DFT results

Compound; Symmetry; System; Theory; Result; observed
KLiAl2Si2; P4mm; -; mBEEF; density of states within about 0.2 eV of the Fermi energy 0.095 states/eV per atom; -
ordered InSbS1.5Se1.5; R3m; +2% biaxial strain in the (0001) plane, other dimensions held; PET-OMat-S+D3(BJ) (machine-learned potential); lowest ω_opt(Γ) (< 0 if imaginary) 20.75 cm⁻¹; -
Sr2ScAlO6; Fm-3m; -; r2SCAN meta-GGA; "mass per unit volume 4.654 g/cm^3; nearest-neighbor distance averaged over all atoms 2.078 Å; cell parameter a 7.883 Å; average Sc-site bond length (6 nearest neighbors) 2.064 Å"; -
HfRhPdAg; Pmmm; -; HSE06 hybrid DFT; "density of states within about 0.2 eV of the Fermi energy 0.139 states/eV per atom; Voigt–Reuss–Hill shear modulus 79.25 GPa; aggregate Young's modulus Y (VRH) 207.4 GPa; polycrystalline Poisson's ratio ν (Hill average) 0.308; longitudinal wave speed c_L in a polycrystal 4.726 km s⁻¹; transverse acoustic velocity v_T in polycrystalline form 2.488 km s⁻¹"; -
TaSiC2; P6_3mc; -; SevenNet-l3i5 (machine-learned potential); "Voigt–Reuss–Hill shear modulus 67.07 GPa; aggregate Young's modulus Y (VRH) 179.3 GPa; c11 305.2 GPa; c12 123.8 GPa; c13 123.3 GPa; c33 294.4 GPa"; -
B2CTe; I-42d; -; HSEsol; computed lowest direct bandgap 0.920 eV; -
CuZn2Ga; Pmm2; -; DFT (PBEsol); ΔH_f 0.0 eV/atom; -
Li2O; P42/mnm; -; WC; computed band gap E_g 3.5 eV; Li2O (Fm-3m): band gap = 8.0 eV (single crystal)
SrTaP2O8; C2/m; -; r2SCAN meta-GGA; "mass per unit volume 4.668 g/cm^3; nearest-neighbor distance averaged over all atoms 1.655 Å; cell parameter a 8.239 Å; unit-cell parameter b 5.291 Å; c lattice constant 7.499 Å; ∠(a, c) of the conventional cell 93.63 degrees"; -
AgCd2GaSe4; I-42m; -; DFT (PBEsol); "c13 48.91 GPa; c33 67.06 GPa; c44 23.40 GPa; polycrystalline Poisson's ratio ν (Hill average) 0.362; longitudinal wave speed c_L in a polycrystal 3.710 km s⁻¹; transverse acoustic velocity v_T in polycrystalline form 1.724 km s⁻¹"; -
ordered Ba0.75Ca0.25Se; P4/mmm; -4.5% uniaxial strain along [110]; DFT (PBEsol); mean atomic volume 32 Å3/atom; -
ZnCd5O6; R32; -; DFT (PBEsol); "density of states within about 0.4 eV of the Fermi energy 0.210 states/eV per atom; maximum phonon frequency at Γ (simulation cell) 483.8 cm⁻¹"; -